First-principles data

formula, method, remark, thermodynamic threshold energy at 0 K [eV]
"process e⁻ + Si(SiH3)F → SiF + SiH3⁻ (dissociative attachment, gas phase)", ωB97M-V//ωB97X-D3(BJ), not checked against measurements, 1.00